According to r2SCAN+rVV10, a free-standing (100) film of 8 cation layers cut from tetragonal (P42/nmc) ZrO2 (indexed on a 3.6 × 3.6 × 5.2 Å cell, with 1 H2O taken up on each face per 37 Å² cell) (remark: not checked against measurements; it may have no barrier to the lower form; sensitive to the arrangement of H; only metastable) has an absolute vacuum-level difference between the two surfaces of 0.01 eV.

At the ωB97M-V without VV10//ωB97X-D3(BJ) level, gaseous Ta(OMe)5 (name: pentamethoxotantalum) (remark: not checked against measurements) shows an electronic contribution to the mean static polarizability of 19.7 Å³.

According to RPBE//r2SCAN+rVV10, the reaction SiMe3(NHSiMe3) → hmds* + H* (by N-H scission; SiMe3(NHSiMe3) = hexamethyldisilazane) on Ru (0001), bare (1.01 nm² cell) (remark: not checked against measurements) has an annealed-surface reaction energy, separated reactants to adsorbed products of 1.94 eV.

At the binary-encounter-Bethe (BEB) theory on Hartree-Fock orbitals with an ωB97M-V threshold level, gaseous SnCl(NMe2)2 (name: chlorobis(dimethylamido)tin) (remark: not checked against measurements; its ionization threshold is unsure) shows an electron-impact TICS at 8 eV of 0.0727 Å², an electron-impact TICS at 10 eV of 0.479 Å², an electron-impact TICS at 12 eV of 1.22 Å², an electron-impact TICS at 15 eV of 3.33 Å², an electron-impact TICS at 20 eV of 8.12 Å² and an electron-impact TICS at 30 eV of 15.2 Å².

According to DD-r2SCAN, Rh incorporated on the Si sublattice (RhSi) in beta-Si3N4 (P6_3/m, #176) (net spin 1 μB at charge 0 and 2 μB at charge -1) has a trap level E_t − E_v (0/−) of 2.50 eV and a trap depth E_c − E_t (0/−) of 4.45 eV.

According to CCSD(T)//ωB97X-D3(BJ), the gas-phase dissociative electron attachment e⁻ + SI → S + I⁻ (remark: not checked against measurements) has a 0 K thermochemical threshold energy of -0.84 eV.

According to ωB97M-V//PBE0-D3(BJ), the gas-phase reaction B(NH2)2(NMe2) → B(NH2)(NMe2) + NH2 (remark: not checked against measurements) has a bond dissociation enthalpy, ΔH_298 of 523.1 kJ mol⁻¹, a reaction Gibbs energy, Δ_rG, at T = 298 K and p = 1 bar of 473 kJ mol⁻¹, a reaction Gibbs energy, Δ_rG, at T = 500 K and p = 1 bar of 438 kJ mol⁻¹ and a reaction Gibbs energy, Δ_rG, at T = 700 K and p = 1 bar of 404 kJ mol⁻¹.

According to r2SCAN-D4/SMD//B3LYP-D4 with no outer waters, the aqueous conversion of [Zn(C8H4O4)(H2O)5] (octahedral, singlet, ligand bound by 1 carboxyl O) to [Zn(C8H4O4)(H2O)4] (trigonal bipyramidal, singlet, ligand bound by 1 carboxyl O) (balanced by liquid water; ligand, in any protonation state: phthalate) (remark: not checked against measurements) has a standard Gibbs energy difference (products − reactants) at 25 °C of 13.9 kJ mol⁻¹.